ferroelectric orthorhombic HfO₂ was studied in GGA-PBE (remark: doubtful: it includes the strain energy of another functional's geometry), where its energy relative to the P21/c structure equals 29.47 meV/atom.
CdI2-type ZrSe₂ was studied in r²SCAN+D3(BJ), where its energy relative to the P21/c structure equals -87.73 meV/atom.
anatase TiO2 in I41/amd was studied in GGA-PBE (remark: doubtful: it includes the strain energy of another functional's geometry), where its energy relative to the P21/c structure equals -65.34 meV/atom.